Simulation summary

Calculations on TiCrLaCaO6 in Pc with r2SCAN+U yield a θCW of -65 K.